First-principles data

beta-Ga2O3, Cl_{O}-Mg_{Ga} pair, in its lowest form at each charge; hybrid DFT (HSE06) (remark: not checked against measurements); transition level above valence band (+1/0) 0.49 eV; pressure coefficient of the transition level's height above the valence band (+1/0) -10 meV/GPa; pressure coefficient of the transition level's depth below the conduction band (+1/0) 56 meV/GPa